DFT results

The lithium-oxygen pair (Li$_{Ga}$–O$_{N}$) in GaN (charge +1, spin 1, about C1 symmetry, nucleus: Ga with 4 N at 1.92 to 1.95 Å, 1.95 Å from the atom with the most spin) was studied in DD-PBE0 on HSE06 geometries, where its ⁶⁹Ga quadrupolar coupling constant C$_{Q}$ equals 12.6 MHz and its integrated spin magnetization in the atom's Voronoi volume equals -0.006 electrons.